a Mg5TiIr6(001) slab (space group Immm) (film thickness 6.5 Å) was studied in HSE06 hybrid DFT, where its computed energy band gap equals 0.00 eV. an Y2Sc5N7(100) slab (space group C2/m) (film thickness 10.2 Å) was studied in DFT-LDA, where its electron affinity (EA) equals 2.85 eV. Within HSE06 hybrid DFT, a ScPtNiGa(11-20) slab (space group P-6m2) (film thickness 6.2 Å) (remark: doubtful: it includes the strain energy of another functional's geometry) is found to have a γ_surf of 1.63 J/m². A (100) thin film of Sc4FeCo3 (~9 Å slab cut parallel to {110} of the cubic parent structure, with Ru occupying the outermost Co sites) was studied in DFT (PBEsol), where its WF equals 4.25 eV. Cu substituting for Ni in NiTiO3 (space group R3c) (1 in 8) was studied in TPSSh (remark: not the ground state), where its computed widest band gap in the vicinity of the Fermi level equals 1.655 eV, its computed energy gap between occupied and unoccupied states equals 0.000 eV, its total spin magnetic moment of the cell equals 15 Bohr magnetons and its maximum atom-resolved spin moment equals 1.639 Bohr magnetons. Within AM05, Mg4Ta3TiN8 (space group R-3m) is found to have a density of electronic states g(E) within roughly 0.4 eV on either side of the Fermi level of 0.274 states/eV per atom. Within MACE-MPA-0 (machine-learned potential), a neutral Ti vacancy (site 2 of 2) in Ti2V2CrC5 (space group R3m) (40-atom cell, from the pure elements) is found to have a ΔEf of 6.07 eV. Ti3Se5Te (space group P31m) was studied in rev-vdW-DF2, where its cell volume per atom equals 22.4 Å³/atom. A neutral Ta antisite on the Mo site (Ta(Mo)) in TaMoS2Se2 (space group Pmc21) (24-atom supercell) was studied in HSE06+D3(BJ), where its density of electronic states g(E) within roughly 0.4 eV on either side of the Fermi level equals 0.351 states/eV per atom. Within DFT (PBEsol), a Sr6PtBi2(10-10) slab (space group P-62m) (film thickness 7.6 Å) is found to have a computed energy band gap of 0.00 eV. Within r2SCAN meta-GGA, a neutral Al vacancy defect (Vac(Al)) (next to 1 N) in In3Al2NP4 (space group Cm) (30-atom supercell) is found to have a largest displacement of a host atom of 2.270 Å. FeCoNi3 (space group I4mm) was studied in PET-OMat-S (machine-learned potential), where its cell volume per atom equals 11.0 Å³/atom. A Ni substitutional on Ir (Ni(Ir)) (site 3 of 3) in Ca2Ir5B4 (space group Fmmm) (1 out of 15) was studied in DFT (PBEsol), where its density of electronic states g(E) within roughly 0.4 eV on either side of the Fermi level equals 0.290 states/eV per atom. Within r2SCAN+rVV10, a neutral Te vacancy defect (Va(Te)) (site 1 of 3) in ordered MoVS2.5Te1.5 (space group P3m1) (36-atom supercell, elemental reference states) is found to have a ΔEf of 1.78 eV. Pt5Cu6Zn (space group Immm) was studied in DFT (PBEsol) (remark: doubtful: the average over energy may be far from the value at the Fermi level itself, and can even change the other way), where its density of electronic states g(E) within roughly 0.4 eV on either side of the Fermi level equals 0.648 states/eV per atom. Na substituting for Sr in SrAl4O7 (space group C2/c) (1 in 4) was studied in PET-OMat-S (machine-learned potential), where its substitutional energy equals 3.87 eV.